Simulation summary

1. Y3Tl (space group Pm-3m), (111) biaxial strain, ε = -0.75%: hybrid DFT (HSE06) lowest optical phonon frequency at Γ (imaginary shown as negative) 78.92 cm^-1
2. Ba6MgZn2In3 (space group Immm): PET-OMat-S (machine-learned potential) lowest optical phonon frequency at Γ (imaginary shown as negative) 26.27 cm^-1